Simulation summary

Calculations on monoclinic ThZrO4 (P21/m) with HSE06 yield a calculated least direct gap of 5.05 eV and a density of 8.62 g/cm³.
With HSE06, we obtain for orthorhombic RbNaS3 (Cmc21) a calculated least direct gap of 2.49 eV.
With r2SCAN+U, we obtain for rhombohedral FeInO3 (R3m) a calculated least direct gap of 2.00 eV.
Calculations on orthorhombic Rb3FeO4 (Fmm2) with r2SCAN+U yield a calculated least direct gap of 1.07 eV.
With r²SCAN, we obtain for KTcO(AsO4) (C2/c) a calculated least direct gap of 1.20 eV.
Calculations on cubic K2NaGaH6 (Fm-3m) with r2SCANh yield a calculated least direct gap of 2.58 eV, a density of 2.26 g/cm³ and an energy above competing phases of 51 meV/atom.
With HSEsol, we obtain for RbLiAl2Se4 (P31) a calculated least direct gap of 3.73 eV and a density of 3.70 g/cm³.
With r2SCAN+D4, we obtain for triclinic Au(AsF6)F2 (P-1) a calculated least direct gap of 2.73 eV.